First-principles data

Al2PAs (space group R3m, rhombohedral) by RPBE (remark: without LO-TO splitting) → maximum zone-center phonon frequency (no LO-TO splitting) 402 cm-1
In4AsP3 (space group Cc, monoclinic) by mBJ → direction-averaged hole mass mh (harmonic mean) 0.237 m_e
Hf2CN (space group P-3m1, trigonal) by GGA-PBE (remark: without LO-TO splitting) → maximum zone-center phonon frequency (no LO-TO splitting) 700 cm-1
Ni3Pt3Fe2 (space group Cmmm, orthorhombic), +1.5% uniaxial strain along [010] by GGA-PBE → cell volume per atom 13.2 Å^3/atom
ScFe2 (space group Fd-3m) by GGA-PBE (remark: doubtful: it includes the strain energy of another functional's geometry) → E_form -0.24 eV atom⁻¹
Hg4GeS6 (space group Cc, monoclinic), -1.5% biaxial strain in the (001) plane by GGA-PBE → E_strained − E_unstrained 2.462 meV/atom, average in-plane stress (tensile positive) -0.978 GPa
Si4GeSn3 (space group P2), -2% biaxial strain in the (001) plane by MACE-MPA-0 (machine-learned potential) → cell volume per atom 25.5 Å^3/atom
Sn2CdMgO6 (space group R3, rhombohedral), at 16 GPa by GGA-PBEsol → direction-averaged hole mass mh (harmonic mean) 2.176 m_e
TiAl2BaO6 (space group R32, rhombohedral) by GGA-PBEsol → computed electronic band gap 1.56 eV
Al4GaInN6 (space group P3m1, trigonal), +0.75% biaxial strain in the (0001) plane by GGA-PBEsol → a 3.209 Å, c 15.50 Å, density 4.522 g cm⁻³, mean nearest-neighbour (NN) spacing 1.918 Å, smallest first-neighbour distance of nitrogen 1.876 Å, longest N bond length in the first coordination shell 2.065 Å
w-BN (space group P63mc), +0.8% biaxial strain in the (10-10) plane by HSE06@PBE → computed electronic band gap 6.55 eV [experiment: unstrained BN (hexagonal, P63/mmc): band gap = 5.97 eV (bulk)]
high tridymite (SiO2), +1.6% biaxial strain in the (10-10) plane, other dimensions held by GGA-PBE → computed electronic band gap 5.10 eV [experiment: unstrained SiO2 (phase not stated): band gap = 9.0 eV (300 K)]
CuO (space group P42/mmc), -1.5% biaxial strain in the (001) plane by GGA-PBE (remark: doubtful) → relative change in the (001) interplanar spacing 1.094 %
SnGeSi2O8 (space group Pm, monoclinic) by GGA-PBE → E_form -1.90 eV atom⁻¹
MgO (space group Fm-3m), -1.5% uniaxial strain along [110] by GGA-PBE → εs 10.4 [experiment: unstrained MgO (Fm-3m): static permittivity = 9.8 (bulk)]
C-type Y2O3 by HSE06@PBE → computed electronic band gap 5.79 eV [experiment: band gap = 5.6 eV (approximate)]